Hf3Se5S, As atom occupying a S lattice site (AsS) in a sheet, 1 of 4 replaced by PBEsol → computed widest gap near the Fermi level 0.333 eV, computed gap between filled and empty levels 0.000 eV